* V_In defect in the vicinity of the interface between Al<sub>2</sub>O<sub>3</sub> and the As-terminated (001) surface of In<sub>0.5</sub>Ga<sub>0.5</sub>As, d = 8.4 Å from interface 2 into In<sub>0.5</sub>Ga<sub>0.5</sub>As, bottom As-terminated (001) face of In<sub>0.5</sub>Ga<sub>0.5</sub>As facing Al<sub>2</sub>O<sub>3</sub>, 4-fold As coordination: hybrid DFT (HSE06) (remark: one site in one model; a metastable level; a broken-symmetry spin state; this method missed its lab check) transition level above valence band of In0.5Ga0.5As (-1/-2) 0.34 eV, transition level below conduction band of In0.5Ga0.5As (-1/-2) 0.18 eV, transition level above valence band of amorphous Al2O3 (-1/-2) 3.93 eV, transition level below conduction band of amorphous Al2O3 (-1/-2) 1.51 eV
* interstitial H near the pseudomorphic In<sub>0.5</sub>Ga<sub>0.5</sub>As/InP(001) interface, 7.0 Å into InP from interface 1, bonded to 1 P in charge state +1 and to 1 In in charge state -1: TASK (remark: one site in one model; its depth differs with its charge; the same calculation in HSE06 missed its lab check) transition level above valence band of In0.5Ga0.5As (+1/-1) 0.75 eV